Computed values

| crystal | space group | case | method | remark | calculated smallest valence-to-conduction band gap at the same k-point [eV] | experimental value |
|---|---|---|---|---|---|---|
| GeSe | - | 2D sheet, biaxial strain ε$_{∥}$ = -2% | HSE06@PBE | doubtful: the k-points may have missed a band edge, or a crossing of bands | 1.133 | - |
| Sb$_{2}$S$_{3}$ | #12 | - | PBE0@PBE | - | 2.097 | Sb2S3 (Pnma): smallest direct gap = 1.72 eV (single crystal, optical absorption) |
| SnHfSr$_{2}$O$_{6}$ | #225 | - | PBEsol | - | 4.012 | - |
| NaAgF2 | P4/mmm | - | HSE06@PBE | - | 4.053 | - |
| TiWO5 | I4mm | at 20 GPa | HSE06 | - | 2.299 | - |
| K$_{2}$Se$_{3}$ | #62 | - | HSE06@PBE | - | 1.831 | - |
| Ba4Nb2O9 | P63/m | +0.8% biaxial strain in the (0001) plane | PBEsol | - | 3.676 | - |
| Li$_{6}$NAs | #187 | - | RPBE | - | 1.174 | - |